crystal, space group, functional, N(E) within ~0.2 eV of EF [states/eV per atom], spin polarization near EF [%], maximum site-projected spin moment [Bohr magnetons]
MnFeNi6, P4/mmm, optB86b-vdW, 0.760, -36.27, 3.231